Calculated properties

| compound | space group | system | functional | remark | result |
|---|---|---|---|---|---|
| YPd2Ge2 | I4/mmm | +1% uniaxial strain parallel to [100] | TPSS | - | DOS within ~0.2 eV of EF 0.500 states/eV per atom |
| AuMgCu2 | P4/mmm | - | DFT-PBEsol | - | elastic constant C13 104.7 GPa; elastic constant C33 157.4 GPa; elastic constant C44 62.83 GPa; intraband plasma frequency ωp (isotropic average) 8.278 eV; bare in-plane plasma frequency ωp,ab 8.204 eV; intraband plasma frequency ωp (E ∥ c) 8.422 eV |
| TaW3N4 | Amm2 | - | DFT-HSE06 | doubtful: it includes the strain energy of another functional's geometry | ΔHf -0.3 eV/atom |
| ZrVGa | P4/nmm | same cell size and shape as ZrVSi | DFT-r2SCAN | - | DOS within ~0.2 eV of EF 0.814 states/eV per atom |
| CdNiC2O6 | R-3 | -2% equibiaxial strain in (0001) | DFT-r2SCAN | - | computed VBM–CBM gap 3.0 eV |
| Sc3InAlN5 | R3m | - | DFT-PBEsol | - | ΔHf -1.4 eV/atom |
| Hf2PdPt5 | I4/mmm | - | PET-OMAD-S (machine-learned potential) | - | volume 16 Å3/atom |
| ordered GaTe0.5S0.5 | P6_3mc | +1.6% equibiaxial strain in (0001) | HSE06+D3 | - | computed VBM–CBM gap 1.4 eV |
| Ti8Fe3Ni | P422 | - | HSEsol | - | computed VBM–CBM gap 0.0 eV |
| TlInCl3 | R3 | - | SevenNet-0 (machine-learned potential) | - | volume 33 Å3/atom |
| Rb4TlF5 | I4 | - | DFT-HSE06 | - | computed VBM–CBM gap 5.8 eV |
| In4PAsSb2 | R3m | external pressure of 0.5 GPa | DFT-r2SCAN | - | ΔV/V0 -0.955 % |
| YGa | Cmcm | - | DFT-PBEsol | - | DOS within ~0.2 eV of EF 0.852 states/eV per atom; mean Fermi velocity ⟨vF⟩ 2.835 10⁵ m/s; intraband plasma frequency ωp (isotropic average) 3.276 eV; direction-averaged ρλ 15.33 10⁻¹⁶ Ω m² |
| ZnBr3 | C2 | - | DFT (LDA) | doubtful: it includes the strain energy of another functional's geometry | ΔHf -0.9 eV/atom |
| YPt3P | P4mm | -1% equibiaxial strain in (001) | DFT-PBEsol | - | frequency of the lowest Γ-point optical mode (negative values denote imaginary frequencies) 80.54 cm⁻¹ |
| TiSiC2 | P6_3mc | - | DFT-PBEsol | - | bulk modulus 187 GPa |
| Sn2TeS2 | C2/m | - | DFT (LDA) | - | ΔHf -0.4 eV/atom |
| Ga2SSe2 | Cm | - | r²SCAN+rVV10 | - | computed min. direct gap 1.157 eV |
| Sr2Ru4GaGeAs2 | Amm2 | - | DFT-HSE06 | - | ΔHf -0.7 eV/atom |
| CaAg2Se4 | I41/a | - | DFT (LDA) | doubtful: it includes the strain energy of another functional's geometry | ΔHf -0.5 eV/atom |
| Cd3Be3S5Te | P3m1 | - | r²SCAN+D4 | - | DOS within ~0.4 eV of EF 0.043 states/eV per atom |
| SrGaAlTeSe3 | Aem2 | - | DFT-PBEsol | - | S-wave velocity of the polycrystalline material 1.979 km/s; Debye temperature from elastic constants 216.6 K |
| MgPtPdGe | Pmmm | - | DFT-HSE06 | - | DOS within ~0.2 eV of EF 0.335 states/eV per atom; mean Fermi velocity ⟨vF⟩ 8.486 10⁵ m/s |
| Ti3Mo3IrCu | R3 | - | DFT (LDA) | - | DOS within ~0.2 eV of EF 0.796 states/eV per atom |